* TaHfSSe3 [Cm, No. 8], isolated sheet, 1-layer-thick film: vdW-DF (remark: doubtful: it includes the strain energy of another functional's geometry) formation enthalpy -1.06 eV per atom